Simulation summary

formula  space group  case  functional  remark  ionization potential [eV]
NbO2I  Pnma  sheet, 1 layer  r2SCAN+rVV10  -  5.9
RaSr$_{2}$F$_{6}$(100) surface  No. 139  8.4-Å-thick slab  HSE06 hybrid DFT  -  7.8
BiSeBr  -  2D sheet  HSE12s  doubtful  7.2
SrSeO$_{3}$(100) surface  No. 11  12.6-Å-thick slab  DFT-LDA  -  5.5
In$_{5}$N$_{3}$P$_{2}$(11$\bar{2}$0) surface  No. 160  7.5-Å-thick slab  optPBE-vdW  -  5.4
SnGe$_{5}$(100) surface  No. 36  H-terminated 12.3 Å slab  DFT-LDA  -  4.4
Zr$_{3}$Se$_{4}$Te$_{2}$  No. 12  2D sheet, 1-layer slab  HSE06+D3(BJ)  -  5.4
LaCN2F  P21/m  (110) surface, 12.6 Å film  DFT (PBEsol)  -  5.4
GaAl2BN4  I-4  (100) surface, 10.6 Å film  r2SCAN meta-GGA  doubtful: a missing or small moment may come from starting with too little spin, or none  6.0
Cs$_{3}$ReO$_{4}$(100) surface  No. 121  16.8-Å-thick slab  MS-B86bl  -  2.6
tetragonal SrWO$_{4}$(101) surface  -  9.8-Å-thick slab  r2SCAN meta-GGA  -  6.1
Pb$_{2}$CdS$_{3}$(100) surface  No. 44  4.2-Å-thick slab  rev-vdW-DF2  -  5.3
Bi$_{2}$Se$_{2}$Te(100) surface  No. 71  10.6-Å-thick slab  DFT-LDA  -  5.2
Li$_{2}$Ba$_{2}$PSb(11$\bar{2}$0) surface  No. 187  9.4-Å-thick slab  HSE06 hybrid DFT  -  3.2
Hf$_{3}$S$_{2}$SeTe$_{3}$  No. 8  2D sheet, 1-layer slab  HSE06+D3(BJ)  doubtful  5.0
KGeF$_{2}$Cl(010) surface  No. 11  5.9-Å-thick slab  r2SCAN+D3(BJ)  -  6.3